Computed values

According to r²SCAN ΔSCF on r²SCAN+rVV10 geometries, a surface Al atom (bonded to 2 F and 2 O, and to C of the adsorbate; 1.0 Å below the adsorbate-free surface's top heavy atom) beside intact adsorbed InMe3 on F/a-Al2O3 at 7.2 F atoms nm⁻² (surface coverage 0.90 nm⁻²) (remark: its lab check passed, but had no case like this; one small patch, and a learned potential made the glass; the surface is metastable, as it has a lower form; at best metastable, as a reacted form is lower; a bond of the surface opens) has a core-level Al 2p3/2 binding-energy shift (relative to the substrate's own line) of -0.15 eV, an initial-state part of the Al 2p3/2 shift (relative to the substrate's own line) of -0.28 eV and a final-state (screening) part of the Al 2p3/2 shift (relative to the substrate's own line) of 0.13 eV. According to r²SCAN ΔSCF on r²SCAN+rVV10 geometries, an Al atom (in AlCl2; bonded to 2 Cl, and to 2 Ru of the surface) of reacted AlCl3 (split into AlCl2 (on Ru) and Cl (on Al and Ru)) on RuAl(110) (clean surface) (surface coverage 1.00 nm⁻²) (remark: not checked against measurements; other products may be lower) has a core-level Al 2p3/2 binding-energy shift (relative to Al bonded to 3 Cl in gaseous AlCl3, after adding the adsorbate-free surface's work function) of -4.55 eV, an initial-state part of the Al 2p3/2 shift (relative to Al bonded to 3 Cl in gaseous AlCl3, after adding the adsorbate-free surface's work function) of -1.45 eV and a final-state (screening) part of the Al 2p3/2 shift (relative to Al bonded to 3 Cl in gaseous AlCl3, after adding the adsorbate-free surface's work function) of -3.10 eV. At the r²SCAN ΔSCF on r²SCAN+rVV10 geometries level, a surface Al atom (bonded to 6 Ni and 4 Al, and to F of the adsorbate; 0.1 Å above the adsorbate-free surface's top heavy atom; one of 2 alike) beside reacted XeF2 (split into Xe (with no bond to the surface) and 2 × F (on Al)) on NiAl(110) (clean surface) (surface coverage 1.08 nm⁻²) (remark: its lab check passed, but had no case like this; other products may be lower) shows a core-level Al 2p3/2 binding-energy shift (relative to the substrate's own line) of 0.51 eV, an initial-state part of the Al 2p3/2 shift (relative to the substrate's own line) of 0.68 eV and a final-state (screening) part of the Al 2p3/2 shift (relative to the substrate's own line) of -0.17 eV.